CsK2AsO4 in I-42m, No. 121, -1% uniaxial strain parallel to [110] / hybrid DFT (HSE06) / average volume per atom: 20.6 Å^3/atom
CSe2 in Pnma, No. 62 / rVV10 / average volume per atom: 28.1 Å^3/atom
Y3ZrRh4 in P4/mmm, No. 123, -1% (001) biaxial strain / DFT-PBEsol / average volume per atom: 18.7 Å^3/atom
TiGe3 in Cmcm, No. 63 / PET-MAD-S 1.6 (machine-learned potential) / average volume per atom: 16.7 Å^3/atom